Simulation summary

Formula, System, Functional, Remark, Stable charge state at the a-In2O3 VBM [e], Thermodynamically stable charge state for EF at the a-In2O3 CBM [e]
"V_O plus 2 N replacing 2 neighboring O, near the a-HfO2/a-In2O3 heterointerface", "a-HfO2 side of interface 1, d = 2.0 Å", HSE, one site in one model; shallow levels aren't counted; a nearby site is lower; a lower state of another sort isn't counted; includes a wider rearrangement of the stack, 4, 2